Simulation summary

BeO4Tm2 (Pnma) by DFT-r2SCAN => incompressibility 132 GPa
AlCs6Sb3 (P63/mmc) by r2SCANh => theoretical minimum direct energy gap 0.18 eV, density ρ 4.32 g cm⁻³